HSE06 hybrid DFT gives PbZnMnF6 in P-31c a calculated least direct gap of 4.70 eV and a calculated band gap with spin-orbit coupling of 4.18 eV. r2SCAN+rVV10 gives Sc5GeTe5 in C2/m a width of hyperbolic range of 0.00 eV and a mean interband ε2 from 800 to 2500 nm of 5.1. r2SCAN+SOC gives K4MgF6 in R-3c a valence spin splitting of 0.00 meV, a valence spin splitting coefficient α of 0.00 eV Å, a conduction spin splitting of 0.00 meV and a conduction spin splitting coefficient α of 0.00 eV Å. r2SCAN+rVV10 gives ZrTe3 in P21/m a states at the Fermi level of 0.30 per eV per atom. r2SCAN meta-GGA gives Ti4GaGeN2 in P-6m2 a bulk modulus of 177 GPa. r2SCAN+SOC gives K3IrF6 in P21/c a valence spin splitting of 0.00 meV, a valence spin splitting coefficient α of 0.00 eV Å, a conduction spin splitting of 0.00 meV and a conduction spin splitting coefficient α of 0.00 eV Å. r2SCAN meta-GGA gives ZrTi2Pd8 in C2/m a volume of 15.5 Å³ per atom. HSE06 hybrid DFT predicts that SrPb2CdF8 in Pmmm has a calculated least direct gap of 5.11 eV, a calculated band gap with spin-orbit coupling of 4.86 eV and a calculated least direct gap with spin-orbit coupling of 4.90 eV. r2SCAN meta-GGA predicts that ZrRh5Al4 in P4/mmm has a volume of 14.1 Å³ per atom. r2SCAN meta-GGA gives La5Sn3Cl in P63/mcm a log moment slope with log volume of 0.24 and a hydrostatic bulk modulus of 53.9 GPa. r2SCAN+rVV10 gives CuInGeSe4 in I-4 an electron mass (in the ab plane) of 0.14 m_e and an electron mass (along c) of 0.27 m_e. r2SCAN+U predicts that Ag5Ni2F12 in C2/m has a mean electron effective mass of 3.10 electron masses. r2SCAN meta-GGA gives TaAu2Zn in P4/mmm a states at the Fermi level per eV per atom of its element (Ta 5d) of 1.42, a states at the Fermi level per eV per atom of its element (Au 5d) of 0.16 and a states at the Fermi level per eV per atom of its element (Zn 3d) of 0.007. r2SCAN+rVV10 predicts that FrAsS3 in Immm has a nearest neighbours (As–S) of 2.10 Å and a nearest neighbours (Fr–S) of 3.68 Å. r2SCAN meta-GGA predicts that BaLaMgTaO6 in F-43m has a gap slope with pressure of 28.8 meV/GPa, a calculated gap slope with log volume of -4.50 eV, a calculated least direct gap slope with log volume of -4.52 eV and a hydrostatic bulk modulus of 156 GPa. r2SCAN meta-GGA gives the 119Sn Mössbauer spectrum of CaRh3Sn2 in P6/mmm an isomer shift against CaSnO3 or SnO2 (Sn) of 1.63 mm/s, a quadrupole splitting (Sn) of 1.36 mm/s, a field gradient Vzz (Sn) of -16.4 ×10²¹ V/m² and a field gradient's asymmetry (Sn) of 0.00.